DFT results

1. V3Pt/ZnO(0001) metal-semiconductor junction: DFT-r2SCAN interfacial energy per unit area (γ_int) -0.05 J m⁻²
2. ScH2 on AlGaN2(10-10): DFT-r2SCAN interfacial energy per unit area (γ_int) 0.62 J m⁻²
3. Sn/ZnS(001) metal-semiconductor junction: DFT-r2SCAN interfacial energy per unit area (γ_int) 0.58 J m⁻²
4. Ir2Si/GaN(10-10) metal-semiconductor junction: DFT-r2SCAN interfacial energy per unit area (γ_int) 1.13 J m⁻²
5. NbCrN on AlGaAs2(001): DFT-r2SCAN interfacial energy per unit area (γ_int) 0.46 J m⁻²
6. Ti/AlGaAs2(110) metal-semiconductor junction: DFT-r2SCAN interfacial energy per unit area (γ_int) -0.83 J m⁻²
7. Ni/H-terminated diamond(001) metal-semiconductor junction: DFT-r2SCAN interfacial energy per unit area (γ_int) 2.69 J m⁻²
8. CrSi on F-terminated diamond(111): DFT-r2SCAN interfacial energy per unit area (γ_int) -3.34 J m⁻²
9. AuGa2 on diamond(110): DFT-r2SCAN interfacial energy per unit area (γ_int) 3.81 J m⁻²
10. Ta3Sn/BeTe(001) metal-semiconductor junction: DFT-r2SCAN interfacial energy per unit area (γ_int) 1.00 J m⁻²
11. Ti3AlC2/CdSe(0001) metal-semiconductor junction: DFT-r2SCAN interfacial energy per unit area (γ_int) -1.27 J m⁻²
12. PtSi/ZnSe(001) metal-semiconductor junction: DFT-r2SCAN interfacial energy per unit area (γ_int) 1.03 J m⁻²